DFT results

Compound & Space group & Functional & Result \\
\hline
CoCr$_2$GeO$_6$ & R3 & r²SCAN+U & net spin moment 0.30 μB per atom \\
Ca$_4$NpN$_4$ & C2/m & DFT-r2SCAN & E$_f$ -1.25 eV/atom \\